Simulation summary

| Compound | Symmetry | Method | ΔH$_f$ [eV per atom] |
|---|---|---|---|
| Si4GeC3 | P-43m | optB88-vdW | 0.19 |